First-principles data

1. tetragonal In$_2$AuLiTe$_4$ in I$\bar{4}$2m: r2SCAN+rVV10 mean electron effective mass 0.11 m_e
2. monoclinic PaNdBa$_2$As$_4$ in P2/m: r2SCAN+rVV10 mean electron effective mass 0.36 m_e